Calculated properties

## Au4BiGe3La2 (No. 115)
r2SCAN results
ε2^inter(0.5 eV): 56
ε2^inter(0.75 eV): 48
ε2^inter(1 eV): 35
ε2^inter(1.25 eV): 32
ε2^inter(1.5 eV): 27
ε2^inter(2 eV): 22

## Bi2Ge2Te5 (No. 160)
r2SCAN+rVV10 shifted to the HSE06 gap results
theoretical absorption threshold measured from the band-gap energy: 0.08 eV
energy at which direct absorption first reaches 10 per micrometre: 1.15 eV
direct contribution to the absorption coefficient at 589 nm: 93 per μm
ideal solar cell efficiency for a 0.5 μm thick absorber with direct absorption only: 13.0 %

## CeCl8Co2Rb (No. 148)
r2SCAN+U+rVV10 results
average QTAIM charge of Rb: 0.90 e
average QTAIM charge of Ce: 2.11 e
average QTAIM charge of Co: 1.22 e
average QTAIM charge of Cl: -0.68 e

## P4Sr3Zn2 (No. 12)
HSE06 results
theoretical minimum direct energy gap: 0.30 eV
theoretical fundamental gap including spin–orbit effects: 0.25 eV
theoretical minimum vertical band gap in the presence of SOC: 0.29 eV